Computed values

Ca5P8 [C2/m] | r²SCAN | lattice contribution to the thermal conductivity along a at room temperature (Boltzmann transport, r2SCAN functional) 4.62 W/m-K | r2SCAN lattice thermal conductivity κL in the b direction at room temperature from the phonon Boltzmann equation 4.62 W/m-K | lattice thermal conductivity along [001] at room temperature obtained by solving the BTE with r2SCAN force constants 5.60 W/m-K | phonon mean free path at 50% cumulative lattice thermal conductivity at room temperature (BTE, r2SCAN) 28.3 nm | direction-averaged phonon thermal conductivity of the isotopically pure crystal at room temperature from the Boltzmann transport equation with r2SCAN 5.09 W/m-K | 4ph scattering rate Γ_4ph normalised by the total rate for heat-carrying modes at room temperature (BTE with r2SCAN force constants) 9.0 %
ordered Hg0.2Cd0.8S [R3m, No. 160] | r2SCAN+rVV10 | lattice contribution to the thermal conductivity along a at room temperature (Boltzmann transport, r2SCAN functional) 2.30 W/m-K | r2SCAN lattice thermal conductivity κL in the b direction at room temperature from the phonon Boltzmann equation 2.30 W/m-K | lattice thermal conductivity along [001] at room temperature obtained by solving the BTE with r2SCAN force constants 0.73 W/m-K | phonon mean free path at 50% cumulative lattice thermal conductivity at room temperature (BTE, r2SCAN) 10.7 nm | direction-averaged phonon thermal conductivity of the isotopically pure crystal at room temperature from the Boltzmann transport equation with r2SCAN 1.82 W/m-K | 4ph scattering rate Γ_4ph normalised by the total rate for heat-carrying modes at room temperature (BTE with r2SCAN force constants) 34.1 %